{"formula": "ThRuSi3", "sg": "I4mm", "xc": "r²SCAN", "lattice constant a [Å]": 4.227, "lattice constant c [Å]": 9.906}